Computed values

PBEsol gives tetragonal Rb<sub>2</sub>TeCl<sub>2</sub>Br<sub>4</sub> in #87 a lowest zone-centre optic mode frequency (negative when imaginary) of -26.36 cm^-1. MACE-MPA-0+D3(BJ) (machine-learned potential) predicts that monoclinic Sr<sub>2</sub>BiSbO<sub>2</sub>Te<sub>3</sub> in #8 has a volume per atom of 27 Å³ per atom. BEEF-vdW gives the (100) surface of Cd4ZnS4Te in I-4m2 (6.2 Å film) (remark: doubtful: it includes the strain energy of another functional's geometry) a surface energy per unit area of 0.4 J m-2. MACE-MPA-0 (machine-learned potential) gives a neutral missing O atom (VO) (5-fold site) in trigonal NaBa<sub>2</sub>Ta<sub>3</sub>O<sub>9</sub> in #164 (vs. pure elements, 30 atoms/cell) an E<sub>form</sub> of 6.0 eV.